DFT results

r2SCAN gives GaSbAs₂ (space group R3̄m, #166) (using the GaAlAs₂ cell parameters) a density of states within about 0.2 eV of the Fermi energy of 0.272 states/eV per atom, an average Fermi velocity of 13.89 10⁵ m/s, an intraband plasma frequency ωp (isotropic average) of 9.069 eV, a basal-plane Drude plasma energy ħω_p of 8.917 eV, a bare c-axis plasma frequency ωp,c of 9.367 eV and an orientationally averaged ρλ figure of merit of 9.139 10⁻¹⁶ Ω m².

HISS predicts that W₂VSi₆ (space group Fmmm, #69) has a density of states within about 0.2 eV of the Fermi energy of 0.243 states/eV per atom.

AM05 gives L12 FePt₃ (remark: not the ground state) a density of states within about 0.2 eV of the Fermi energy of 1.227 states/eV per atom, an average Fermi velocity of 2.934 10⁵ m/s, a spin polarisation in the vicinity of the Fermi level of -44.45 % and a largest local spin magnetic moment μ_spin of 3.228 μ_B. In experiments on it, the ordered moment is 3.3 μB (Cu3Au type, for Fe, atomically ordered, neutron diffraction).

PBEsol+SOC gives Sc2AuGa3 (space group P3m1) a density of states within about 0.2 eV of the Fermi energy of 0.272 states/eV per atom.